Calculated properties

Compound & Case & Theory & Remark & Calculated mean energy of the lowest minority-spin impurity band in the gap (above the valence band edge) [eV] & Calculated bottom of the lowest minority-spin impurity band in the gap (above the valence band edge) [eV] & Calculated top of the lowest minority-spin impurity band in the gap (above the valence band edge) [eV] & Occupied fraction of the lowest minority-spin defect band inside the band gap [%] & Share on Ga of the lowest minority-spin impurity band in the gap [%] & Weight of the lowest minority-spin in-gap impurity band on the atoms neighboring Ga [%] \\
\hline
Ga-doped 4H-SiC (P6₃mc, 3.0×10²¹ cm⁻³, 6.25% of C sites substituted) & periodic array of neutral dopants, site beside 4 Si (hexagonal), at the undoped r2SCAN lattice, site symmetry 3m, no spin-orbit coupling & HSE06 on r2SCAN geometries & not checked against measurements; another form is close in energy, and other methods may prefer it; the valence band edge is ill-defined & 0.31 & -0.49 & 0.79 & 100 & 29 & 32 \\